DFT results

Q: What does rev-vdW-DF2 give for WCl5 adsorbed on Ru(0001), with a quarter layer of O in hcp hollows (2×2) (coverage 0.99 per nm², intact)?
A: The shortest bond from adsorbate W to surface O is 2.00 angstrom.

Q: What does r2SCAN+rVV10 give for WCl5 on partially silylated alpha-cristobalite SiO2(101) with 2.4 OSiMe3 and 2.4 OH per nm² (non-dissociative adsorption, θ = 0.61 nm⁻²) (remark: distant slab atoms move, so it may depend on the cell's size; one of several forms of this termination)?
A: The shortest bond from adsorbate W to surface O is 2.27 angstrom, the d_min(H···Cl) for O-H···Cl hydrogen bonds donated by the surface is 2.40 angstrom and the largest adsorption-induced change in W-Cl bond length is 0.042 angstrom.

Task: estimate the r2SCAN+rVV10 result for WF6 on amorphous Si2N2O with 1.7 NH2/nm², 3.4 OH/nm² and 3.4 NH/nm² (non-dissociative adsorption, θ = 0.85 nm⁻²) (remark: one small patch, and a learned potential made the glass; the surface is metastable, as it has a lower form; a bond of the surface opens).
Answer: shortest bond from adsorbate W to surface O 1.85 angstrom, d_min(H···F) for N-H···F hydrogen bonds donated by the surface 1.57 angstrom and largest adsorption-induced change in W-F bond length 0.147 angstrom

Task: estimate the vdW-DF2 result for WF6 adsorbed on Ir(111), with a quarter layer of O in fcc hollows (2×2) (coverage 0.98 per nm², intact) (remark: partly dissociated, with a bond stretched by over 18%; a bond of the surface opens).
Answer: shortest bond from adsorbate W to surface O 1.82 angstrom